| formula | space group | case | method | formation energy from the elements [eV atom⁻¹] |
|---|---|---|---|---|
| Be$_2$GdLaO$_5$ | P$\bar{1}$ | - | r²SCAN | -3.34 |
| Mg2C | Fm-3m | no spin | r²SCAN | 0.16 |
| HfLu$_2$O$_5$ | C2/c | - | GGA-PBE | -3.47 |
| CaBeAs2 | Imm2 | - | r²SCAN | -0.79 |
| GaZnY | P$\bar{6}$m2 | - | r²SCAN | -0.66 |
| Co$_2$YB$_2$ | Fddd | - | GGA-PBE | -0.53 |
| Cs$_4$BTe$_2$I$_3$ | C2/m | - | r²SCAN | -1.17 |
| PdScAs | P6$_3$mc | NSP calculation | r²SCAN | -1.14 |